First-principles data

[r2SCAN+rVV10 and r2SCAN] Tl3PbCl5 (P41, no. 76): conduction-band Fröhlich electron–phonon coupling constant = 4.71, electron polaron binding energy = 99 meV, valence-band Fröhlich constant = 6.88, effective LO phonon energy ħω_LO = 20 meV
[DFT (PBEsol)] Sr4Pd5P5 (Cmcm, no. 63): Tc with μ* = 0.10 = 0.36 K, Tc with μ* = 0.16 = 0.00 K
[r2SCAN meta-GGA] KCuO (I4/mmm, no. 139): mean vibrational wavenumber of the K sublattice = 131 cm-1, mean vibrational wavenumber of the Cu sublattice = 174 cm-1, mean vibrational wavenumber of the O sublattice = 410 cm-1
[r2SCAN + SOC] LaAlTe2 (Pm, no. 6), conduction-band electrons (remark: The undoped crystal's own electrons and holes change the coefficient by 10 μV/K or more up to 10¹⁸ per cm³ at 600 K and up to 10¹⁹ at 900 K, and the second set's often at heavier doping and lower temperature too. Those values, of which some even have their sign reversed, hang on the gap, and on giving electrons and holes the same relaxation time. r2SCAN usually makes a gap too narrow. HSE06 gives these bands a gap of 0.56 eV): 300 K Seebeck coefficient when doped to 1e+18 carriers per cubic centimeter = -459 uV/K, 300 K Seebeck coefficient when doped to 1e+19 carriers per cubic centimeter = -266 uV/K, 300 K Seebeck coefficient when doped to 1e+20 carriers per cubic centimeter = -108 uV/K, 300 K Seebeck coefficient when doped to 1e+21 carriers per cubic centimeter = -50 uV/K
[DFT (PBEsol)] Fe3C (P6322): current-weighted electron mean free path at 300 K = 5.2 nm, transport spin polarization P (majority minus minority) = 59 %
[r2SCAN+U] Y2NiCoO6 (P21/c, no. 14): highest lattice vibrational frequency = 659 cm-1, maximum ωLO(Γ) = 659 cm-1, average phonon frequency ⟨ω⟩ = 351 cm-1, Debye temperature from the first moment of the phonon density of states = 674 K, widest gap in the phonon density of states = 0 cm-1, ZPVE = 65.3 meV/atom
[r2SCAN + SOC] β-BaB4O7, conduction-band electrons: 900 K Seebeck coefficient when doped to 1e+18 carriers per cubic centimeter = -745 uV/K, 900 K Seebeck coefficient when doped to 1e+19 carriers per cubic centimeter = -546 uV/K, 900 K Seebeck coefficient when doped to 1e+20 carriers per cubic centimeter = -349 uV/K, 900 K Seebeck coefficient when doped to 1e+21 carriers per cubic centimeter = -157 uV/K
[r2SCAN meta-GGA] Zr(C2O4)(OH)2 (C2/c, no. 15): static k value = 7.5